Calculated properties

transition-state theory on r2SCAN+rVV10 predicts that the reaction O-H* + AlMe2(OiPr) → O-AlMe(OiPr)* + CH4 (AlMe2(OiPr) = isopropoxodimethylaluminium) at a full inhibitor layer of bis(dimethylamino)dimethylsilane (bound by SiMe2(NMe2)2 + H* → SiC4H12N* + C2H7N; 2.1 per nm²) on non-crystalline SiO<sub>2</sub> with 4.1 surface OH groups per square nanometer (in-plane cell area 1.45 nm², pressure of the gas 10 Pa) (remark: not checked against measurements; one patch of a glass that a learned potential made; the slab has a lower form; with estimated vibrations) has a common logarithm of the net per-site reaction rate in s⁻¹ at 150 °C, competition from other reactions ignored of -1.8, a common logarithm of the net per-site reaction rate in s⁻¹ at 250 °C, competition from other reactions ignored of -1.8 and a common logarithm of the net per-site reaction rate in s⁻¹ at 350 °C, competition from other reactions ignored of -1.9.